Calculated properties

- V,N-codoped polar orthorhombic Hf₀.₅Zr₀.₅O₂ (Pca2₁) with V on 12.5% of cation sites and N on 6.25% of anion sites, zero stress, single Hf₁₄Zr₁₄V₄O₆₀N₄ SQS, homogeneous polarization switching via the tetragonal phase: r2SCAN+rVV10 (remark: the tetragonal structure is distorted) mean displacement of the anion sublattice relative to the cation sublattice 0.409 Å, effective charge of an anion over its travel -1.92 e
- a-In–Ga–Zn–O with cation ratio In:Ga:Zn = 2:1:1, O atom (bonded to 3 In and 1 Zn; 2.64 Å from the defect) at interstitial H (charge -1; as H on metal; nearest metals In at 1.8 Å, Ga at 2.4 Å, In at 2.6 Å, In at 3.2 Å and Zn at 3.4 Å): HSE06 on r2SCAN geometries (remark: such values missed their lab check; a learned potential made the glass; usually not the lowest form at this charge; includes a lasting rearrangement of the glass) ¹⁷O C_Q -2.31 MHz
- interstitial Mo inside the layer in free-standing monolayer 2H-WSe2: r2SCAN+rVV10 (remark: such values missed their lab check) (2+/1+) CTL above the VBM -0.33 eV, (2+/1+) CTL below the CBM 2.03 eV, ε(+2/+1) − E_vac -5.67 eV
- bare TiN(100), phenol adsorbed, 1.16 nm² cell: RPBE//r2SCAN+rVV10 (remark: not checked against measurements) molecular adsorption energy, E(surface + molecule) − E(surface) − E(molecule) 0.35 eV